We ran GFN1-xTB (tight binding) on SiGe in Pm, #6 (-0.8% uniaxial strain along [010]) and found that its strain energy E_s is 0.529 meV atom⁻¹ and its applied uniaxial stress (σ > 0 for tension) is -0.917 GPa.
We ran PBEsol on cubic SrSnO₃ in Pm-3m, #221 (+2% uniaxial strain along [111]) and found that its strain energy E_s is 3.443 meV atom⁻¹ and its applied uniaxial stress (σ > 0 for tension) is 4.094 GPa.
When stannite Cu₂ZnSnSe₄ (+0.8% biaxial strain in the (001) plane) is calculated with PET-MAD-S 1.6 (machine-learned potential), the strain energy E_s is 0.625 meV atom⁻¹ and the avg. in-plane stress (+ = tension) is 0.538 GPa.
We ran Vashishta (force field) on 4H-SiC in P6₃mc, #186 (+0.75% biaxial strain in the (0001) plane) and found that its strain energy E_s is 1.614 meV atom⁻¹ and its avg. in-plane stress (+ = tension) is 3.295 GPa.